First-principles data

The reaction SbH3(g) → SbH2* + H* (dissociative adsorption) at the two atoms of one dimer (bare Ge and bare Ge) on otherwise H-saturated Ge(001)(2×1) (2.56 nm² surface cell) was studied in r2SCAN+rVV10 (remark: not checked against measurements), where its adsorption energy prior to reaction, negative for binding equals -0.74 eV and its reaction energy from separated reactants to product equals -2.12 eV.